18R-ZnS (R3m) was studied in DFT-HSE06 (remark: doubtful), where its lowest photon energy hν with α ≥ 10 μm⁻¹ equals 4.596 eV and its Im(ñ) at 589 nm equals 0.000.

Within SevenNet-l3i5 (machine-learned potential), Ir5Cu (P4/mmm) is found to have a lowest zone-centre optic mode frequency (negative when imaginary) of 57.95 cm⁻¹.

Within DFT-r2SCAN, Mn2Ru4SiGe (P4/mmm) is found to have a bulk modulus B0 of 248 GPa.

Within DFT-HSE06, Ti2Fe2Co2AlGa (P-4m2) is found to have a calculated Eg (direct) of 1.233 eV.

WTiCrC3 (P-6m2) (P-6m2 order with 14% unlike pairs) was studied in DFT-HSE06, where its mean density of states in a window of roughly ±0.4 eV centred on EF equals 0.247 states/eV per atom, its spin polarisation near the Fermi level equals 23.34 % and its maximum site-projected spin moment equals 1.493 μ_B.

Within DFT-PBEsol, CH6F6N3As (R-3m) (at 4.5 GPa) is found to have a calculated Eg (direct) of 3.078 eV.

Within SCAN+rVV10, MnPdPtO6 (P-31c) (spins alternating (0001) planes) is found to have a net magnetization of 0.00 μ_B/atom.

Within DFT-PBEsol, Ti2CoN2 (I4/mmm) (on the lattice of Hf2CoN2) (remark: doubtful) is found to have a maximum site-projected spin moment of 0.742 μ_B.

ErAgTe2 (P-421m) (at 1 GPa) was studied in DFT-HSE06, where its maximum site-projected spin moment equals 2.997 μ_B.

YB6 (Pm-3m) (+1% biaxial strain in the (110) plane) was studied in vdW-DF-cx, where its calculated band gap Eg equals 0.00 eV.

Within DFT-r2SCAN, RuCo3GeSi3 (R3) (-3% biaxial strain in the (0001) plane) is found to have a calculated band gap Eg of 0.00 eV.

FeAu2In (Pmmm) (+3% uniaxial strain along [100]) was studied in PET-OMat-S (machine-learned potential), where its elastic strain energy equals 3.393 meV per atom and its axial stress under uniaxial loading (tensile positive) equals 1.981 GPa.

Within r2SCAN+D3(BJ), C12H4F4Cl2O2 (P-1) is found to have a lowest zone-centre optic mode frequency (negative when imaginary) of 33.92 cm⁻¹.

Within DFT-r2SCAN, Pt2Ni3Pb4 (P3m1) is found to have a mean density of states in a window of roughly ±0.2 eV centred on EF of 0.498 states/eV per atom, a Hill shear modulus of 39.54 GPa, a Young's modulus E in the Hill approximation of 106.2 GPa, a second-order elastic constant C11 of 160.8 GPa, a second-order elastic constant C12 of 96.44 GPa and a second-order elastic constant C13 of 73.46 GPa.

NaAg2GeSi (I4mm) was studied in PET-OMat-S (machine-learned potential) (remark: without LO-TO splitting), where its highest Γ-point phonon frequency equals 330 cm⁻¹.

AuInS2 (P42/m) was studied in DFT-PBEsol (remark: doubtful: it relaxed to a cell whose proportions differ from the given one's by over 8%), where its harmonic average of the effective mass of holes over crystal directions equals 0.942 m_0, its Hill shear modulus equals 4.90 GPa, its Young's modulus E in the Hill approximation equals 12.37 GPa, its second-order elastic constant C11 equals 9.82 GPa and its second-order elastic constant C12 equals 2.30 GPa.

Fe2CoPd8 (C2/m) was studied in EAM (force field), where its mean atomic volume equals 13.9 Å^3/atom.

Within DFT-HSE06, CrAg3Te4 (P-43m) (on the lattice of CrAg3Se4) is found to have a maximum site-projected spin moment of 3.284 μ_B.

Within DFT-HSE06, Co4In3Sn3 (P2/c) is found to have a formation energy from the elements of 0.23 eV/atom.

In2CS (P-4m2) was studied in RPA@r2SCAN, where its formation energy from the elements equals 0.01 eV/atom.

Within DFT-PBEsol, Yb3Ag2HgGe3 (Imm2) is found to have a relative energy E_rel (reference: Amm2 ordering) of 0.489 meV per atom.

NaB6C (Amm2) (+2% biaxial strain in the (001) plane) was studied in MACE-MPA-0 (machine-learned potential), where its mean atomic volume equals 8.3 Å^3/atom.

Within rVV10, HfCuSn (P63/mmc) (remark: doubtful: it includes the strain energy of another functional's geometry) is found to have a formation energy from the elements of -0.19 eV/atom.

HfGe2 (Cmcm) (+3% uniaxial strain along [100]) was studied in PET-OMAD-S (machine-learned potential), where its elastic strain energy equals 6.276 meV per atom and its axial stress under uniaxial loading (tensile positive) equals 3.904 GPa.